First-principles data

## intermetallic MnSn(101̄1) surface [P6/mmm, #191], t_film = 7.4 Å
HSE06 hybrid DFT results
N(E) within ~0.2 eV of EF: 0.299 states/eV per atom
spin polarization around the Fermi energy: -21.28 %
maximum site-projected spin moment: 4.319 Bohr magnetons

## MnRh4AuGa2 [P4/mmm], neutral Au vacancy, 32-atom cell, from the pure elements
GGA-PBEsol results
formation enthalpy: 1.48 eV

## intermetallic ScPt₂Zn₂Ga₂ [R3̄m, #166], point defect Ga_Pt (q = 0), 28 atoms per supercell, pure elements as reference
MACE-MPA-0 (machine-learned potential) results
formation enthalpy: 1.40 eV

## In₄GaP₅ (indium gallium phosphide) [I4̄m2, #119], (100)-oriented surface, t_film = 4.1 Å
vdW-DF2 results
remark: doubtful: it includes the strain energy of another functional's geometry
specific surface energy: 0.51 J/m^2